| Crystal | Symmetry | System | Theory | Result | measured |
|---|---|---|---|---|---|
| L12 CuAu₃ | - | - | DFT (PBEsol) | mean Fermi velocity 8.259 10⁵ m/s; shear modulus (Hill average) 36.56 GPa; Young's modulus (Hill average) 102.5 GPa; elastic constant C11 205.1 GPa; elastic constant C12 160.3 GPa; elastic constant C44 50.78 GPa | - |
| zincblende AlAs | F4̄3m, no. 216 | (111) in-plane biaxial strain of -2% | B3LYP | calculated band gap 2.74 eV | unstrained AlAs (F-43m): band gap 2.17 eV (300 K, indirect) |